According to GGA-PBEsol, ScPbSe2I (space group I-4m2) (on the lattice of ScSnSe2I) has a mean distance to the nearest neighbour of 2.731 Å and a mean distance from the Pb site to its 6 nearest neighbours of 3.043 Å. According to GGA-PBEsol, ErZn (space group Pm-3m, #221) (on the lattice of LaZn) has a mean distance to the nearest neighbour of 3.196 Å and a mean distance from the Er site to its 8 nearest neighbours of 3.196 Å. At the PBE+D3(BJ) level, ZrSeTe (space group R3m) (on the lattice of MoSeTe) shows a mean distance to the nearest neighbour of 2.709 Å and a mean distance from the Zr site to its 6 nearest neighbours of 2.758 Å. According to GGA-PBEsol, Co2PtCu4 (space group R3m, #160) (-3.6% biaxial strain in the (0001) plane, other dimensions held) has a mean distance to the nearest neighbour of 2.464 Å, a shortest distance from Co to its first shell of neighbours of 2.453 Å and a longest distance from Co to its first shell of neighbours of 2.594 Å. At the r²SCAN level, diindium trioxide (In2O3) (space group Pbca, #61) (+1.5% shear strain between [100] and [001]) shows a mean distance to the nearest neighbour of 2.128 Å, a shortest distance from O to its first shell of neighbours of 2.107 Å and a longest distance from O to its first shell of neighbours of 2.288 Å. According to r²SCAN, stannous sulfide (SnS) (space group Fm-3m, #225) (on the lattice of PbS) has a mean distance to the nearest neighbour of 2.987 Å and a mean distance from the Sn site to its 6 nearest neighbours of 2.987 Å. At the GGA-PBEsol level, Ba3ZrOsO7 (space group I4mm) (on the lattice of Sr3ZrOsO7) shows a mean distance to the nearest neighbour of 2.141 Å and a mean distance from the Ba site to its first shell of neighbours of 2.768 Å. According to rev-vdW-DF2, Pb3GeO4 (space group Cm) (on the lattice of Sn3GeO4) has a mean distance to the nearest neighbour of 2.149 Å and a mean distance from the Pb site to its 4 nearest neighbours of 2.372 Å.